Computed values

Task: estimate the GGA-PBEsol result for a single Cu adatom on Cu(111) with a quarter monolayer of N (remark: not checked against measurements; the added element's arrangement is assumed).
Answer: hopping barrier along the easiest diffusion direction 0.915 eV

Task: estimate the r²SCAN+rVV10 result for one Mo adatom on 0.25 ML O/Ru(0001) (remark: not checked against measurements; the adatom is metastable, as it's lower once it enters or rearranges the surface; it may sink or react before it hops; the slab's magnetism may be an artefact; the added element's arrangement is assumed).
Answer: hopping barrier along the easiest diffusion direction 1.250 eV